Calculated properties

AuBiO2, (001) film, about 12 Å thick (on the ordered crystal's own axes), with Sb for the outermost Bi by hybrid DFT (HSE06) -> calculated minimum vertical band gap 2.726 eV
Li$_2$MgZnN$_2$ in R3m by SCAN+rVV10 -> calculated minimum vertical band gap 1.861 eV